Simulation summary

Σ75 (7-51)[11-2] symmetric tilt grain boundary in fluorite CoSi2 / r2SCAN + Landauer transport (remark: this method missed its lab check on pure metals' clean boundaries; a lower structure may exist) / RA product 1.67 fΩ m² / mean electron reflectance 57.3 % / area-normalised Landauer conductance, G/A 0.3431 ×10¹⁵ S/m²
Si(111) with one H on each top Si atom, etch step (*Si)2SiCl2 + Cl2(g) → (*Si)SiCl3 + *SiCl (Cl2 breaking the Si-Si back bond; once the site has reacted with 1 HCl), 1.15 nm² surface cell / HSE06-D3(BJ)//r2SCAN+rVV10 (remark: not checked against measurements; a ligand bridges two atoms, which the equation doesn't show; other bonds change too) / reaction energy relative to the separated reactants -0.65 eV